- Y2Co2Zn [Immm, No. 71]: r2SCAN meta-GGA intermediate-to-maximum principal plasma frequency ratio 0.84, solar-weighted absorptance of a planar surface 44 %, daylight transmittance at a film thickness of 200 nm 0.00 %, Q_LSP (−ε′/ε″) at 555 nm 0.00, 555 nm reflectivity 51 %, ΔR between polarizations at 555 nm 8 points